[rev-vdW-DF2] BaPdBiSb [Cmcm]: density of states N(E) averaged over approximately E_F ± 0.2 eV = 0.355 states/eV per atom
[LDA] Ni2Al5, thin (001)-oriented layer, roughly 10 angstroms thick: density of states N(E) averaged over approximately E_F ± 0.2 eV = 0.393 states/eV per atom
[PBEsol] La2Au4Ag3 [Fmmm], (001) surface plane, film 14.5 angstroms in thickness (remark: doubtful): density of states N(E) averaged over approximately E_F ± 0.2 eV = 0.521 states/eV per atom
[LDA] IrNi [I4_1/amd]: density of states N(E) averaged over approximately E_F ± 0.2 eV = 1.119 states/eV per atom, average band velocity magnitude at E_F = 3.421 10⁵ m/s
[r²SCAN+SOC] Sc6Te3SeS2 [C2/m], (010) surface plane, film 5.8 angstroms in thickness: density of states N(E) averaged over approximately E_F ± 0.2 eV = 0.664 states/eV per atom
[r2SCAN] BaCaPt [P4/nmm], (001) surface plane, film 16.1 angstroms in thickness: density of states N(E) averaged over approximately E_F ± 0.2 eV = 0.388 states/eV per atom
[PBEsol] ScV2 [I4/mmm]: density of states N(E) averaged over approximately E_F ± 0.2 eV = 0.994 states/eV per atom, average band velocity magnitude at E_F = 2.673 10⁵ m/s, Voigt–Reuss–Hill shear modulus = 54.32 GPa, VRH-averaged elastic modulus E = 140.7 GPa, elastic constant C11 = 199.4 GPa, elastic constant C12 = 74.27 GPa
[HSE06] Zr2C [R-3m]: density of states N(E) averaged over approximately E_F ± 0.2 eV = 0.452 states/eV per atom, average band velocity magnitude at E_F = 4.716 10⁵ m/s
[PBEsol] Ti4CrGa3 [I4/mmm], (100) surface plane, film 4.3 angstroms in thickness: density of states N(E) averaged over approximately E_F ± 0.2 eV = 1.256 states/eV per atom
[HSE06] NbW2Mo [F-43m], (110) surface, 4.5 Å film (remark: doubtful): density of states N(E) averaged over approximately E_F ± 0.2 eV = 0.606 states/eV per atom
[LDA] YB4 [P4/mbm], (101) surface, 6.9 Å film: density of states N(E) averaged over approximately E_F ± 0.2 eV = 0.191 states/eV per atom
[HSE06] Sr2Ag6Sn [P-3m1]: density of states N(E) averaged over approximately E_F ± 0.2 eV = 0.388 states/eV per atom
[LDA] Pt4Cu5Ge [P-1], (001) surface plane, film 11.5 angstroms in thickness (remark: doubtful: the average over energy may be far from the value at the Fermi level itself, and can even change the other way): density of states N(E) averaged over approximately E_F ± 0.2 eV = 0.344 states/eV per atom
[HISS] TaMn [Pm-3m], (110) surface plane, film 6.4 angstroms in thickness: density of states N(E) averaged over approximately E_F ± 0.2 eV = 0.302 states/eV per atom, spin polarization near E_F = -55.26 %, maximum site-projected spin moment = 3.644 μB
[r2SCAN] Au5Ag4Zn [P4/mmm]: density of states N(E) averaged over approximately E_F ± 0.2 eV = 0.242 states/eV per atom
[TM] Heusler HfNi2Al [Fm-3m], (110) surface, 4.3 Å film: density of states N(E) averaged over approximately E_F ± 0.2 eV = 0.952 states/eV per atom
[PBEsol] CoPtCu [I4mm]: density of states N(E) averaged over approximately E_F ± 0.2 eV = 0.916 states/eV per atom, average band velocity magnitude at E_F = 3.377 10⁵ m/s, spin polarization near E_F = -61.30 %, maximum site-projected spin moment = 1.806 μB
[HSE06] Nb2Ti3C5 [C2/m], (100) surface plane, film 4.4 angstroms in thickness: density of states N(E) averaged over approximately E_F ± 0.2 eV = 0.315 states/eV per atom
[PBEsol] CoPtCuAl5 [P4mm], (110) surface, 10.0 Å film: density of states N(E) averaged over approximately E_F ± 0.2 eV = 0.431 states/eV per atom, maximum site-projected spin moment = 0.000 μB, spin polarization near E_F = -4.28 %
[vdW-DF3-opt1] Ru2Rh2NiAl5, thin (110)-oriented layer, roughly 8 angstroms thick: density of states N(E) averaged over approximately E_F ± 0.2 eV = 0.528 states/eV per atom
[r2SCAN] Sc2NiAl [P4/mmm], (110) surface plane, film 4.5 angstroms in thickness: density of states N(E) averaged over approximately E_F ± 0.2 eV = 1.198 states/eV per atom
[r²SCAN+rVV10] WNiAl [Cmmm]: density of states N(E) averaged over approximately E_F ± 0.2 eV = 0.586 states/eV per atom
[TM] HfPd2Au [P4/mmm], (110) surface plane, film 12.1 angstroms in thickness: density of states N(E) averaged over approximately E_F ± 0.2 eV = 0.411 states/eV per atom
[LDA] Ca3Ga4Al2 [C2/m], (010) surface plane, film 4.4 angstroms in thickness: density of states N(E) averaged over approximately E_F ± 0.2 eV = 0.688 states/eV per atom
[r²SCAN+SOC] Pt5Cu2Ga [Pbam], (100) surface, 13.4 Å film: density of states N(E) averaged over approximately E_F ± 0.2 eV = 0.660 states/eV per atom
[r²SCAN+D3(BJ)] TaNb4Ge3 [I4/mcm], (100) surface plane, film 10.1 angstroms in thickness: density of states N(E) averaged over approximately E_F ± 0.2 eV = 0.767 states/eV per atom
[LDA] VPd5 [Cmmm]: density of states N(E) averaged over approximately E_F ± 0.2 eV = 1.054 states/eV per atom, spin polarization near E_F = 36.24 %, maximum site-projected spin moment = 0.849 μB
[WC] BaRhTeO6 [P312]: density of states N(E) averaged over approximately E_F ± 0.2 eV = 0.559 states/eV per atom, spin polarization near E_F = -80.88 %, maximum site-projected spin moment = 0.547 μB
[PBEsol] Sc3Pt2Ag3 [P-62m], (10-10) surface, 6.3 Å film (remark: doubtful): density of states N(E) averaged over approximately E_F ± 0.2 eV = 0.771 states/eV per atom
[r2SCAN] CaPtAl [P-62m], (10-10) surface plane, film 11.8 angstroms in thickness (remark: doubtful): density of states N(E) averaged over approximately E_F ± 0.2 eV = 0.445 states/eV per atom
[r2SCAN] ordered Ba0.5Sr0.5Au2 [Immm]: density of states N(E) averaged over approximately E_F ± 0.2 eV = 0.292 states/eV per atom
[HISS] BaCoSi2, thin (100)-oriented layer, slab thickness of about 10 Å, indexed in the ordered cell, Ba atoms nearest the surface replaced with Ca: density of states N(E) averaged over approximately E_F ± 0.2 eV = 0.365 states/eV per atom